Simulation summary

Sr2SeTe (No. 123)
functional: N12
calculated band gap: 1.81 eV

Cd2Zn2SSe2Te (No. 38)
functional: DFT-r2SCAN
calculated band gap: 0.85 eV

VTaZnO6 (No. 1)
functional: RS-DDH
calculated band gap: 5.03 eV

AuZrCl6 (No. 2), under biaxial strain of -2% in the (010) plane
functional: optB88-vdW
calculated band gap: 0.00 eV

wurtzite boron arsenide (No. 186)
functional: DFT-r2SCAN
calculated band gap: 1.33 eV
experiment: BAs (cubic, F-43m): band gap 1.81 eV

GaIn4P4Sb (No. 44)
functional: DFT-HSE06
calculated band gap: 0.77 eV

Ba2GdTaO6 (Fm-3m)
functional: DD-r2SCANH
calculated band gap: 5.62 eV

Rh2MgCaO2 (No. 69)
functional: DFT-r2SCAN
calculated band gap: 0.00 eV